Computed values

When ScYCe2O6 (P3m1, trigonal) is calculated with MACE-MPA-0 (machine-learned potential), the volume is 14.1 Å³/atom.

We ran LDA on CoMn (P-6m2, hexagonal) and found that its volume is 9.8 Å³/atom.